First-principles data

At the DFT-PBEsol level, TlSe-type InKS₂ (fixed TlInS₂ cell) shows a lowest optical phonon at the zone centre (negative if imaginary) of 74.17 cm⁻¹, a mean electronic relative permittivity of 5.132, a long-wavelength refractive index (mean over directions) of 2.265 and a birefringence (extraordinary less ordinary index) of 0.317.

According to PBE+D3, SnSSe (P6₃mc, hexagonal) (under biaxial strain of -0.75% in the (0001) plane) has a lowest optical phonon at the zone centre (negative if imaginary) of 22.79 cm⁻¹.